Calculated properties

crystal, symmetry, case, lab value, functional, result
PbHgSSe, No. 160, at a pressure of 2 GPa, -, rev-vdW-DF2, a-axis length 4.190 Å; c lattice constant 24.16 Å; density 7.037 g/cm³; mean nearest-neighbour distance 2.663 Å; shortest Hg nearest-neighbour distance 2.525 Å; maximum first-shell bond length around mercury 2.751 Å
WSeTe, -, "nanosheet, isotropic in-plane strain of -0.5%", -, DFT (PBEsol), strain energy per atom 0.808 meV atom⁻¹; mean normal membrane stress (tension positive) -0.669 N/m
CSi₇, No. 156, -, -, RPBE, calculated energy gap 0.0 eV
γ-indium sulfide, -, -, "In2S3 (β, I41/amd): smallest direct gap = 2.0 eV (300 K, optical)", HSE06@PBE, calculated E_g^dir 1.854 eV